DFT results

PBEsol on HSE06 geometries run on monoclinic HfO2 (P21/c), niobium on the hafnium site complexed with nitrogen on the oxygen site (Nb_Hf–N_O), charge +1, spin 1/2, on the O site with 3 Hf at a mean 2.08 Å, about C1 symmetry, nucleus: Hf with 6 O at 2.04 to 2.24 Å and 1 N at 2.17 Å, 2.17 Å from the atom with the most spin (remark: hardly checked against measurements for such a metal; this charge is never the stable one; the isotropic part lacks core polarization) finished: isotropic hyperfine coupling constant of ¹⁷⁷Hf = -14.6 MHz, ¹⁷⁷Hf dipolar HFC A_dip (A∥ = A_iso + 2A_dip) = 0.91 MHz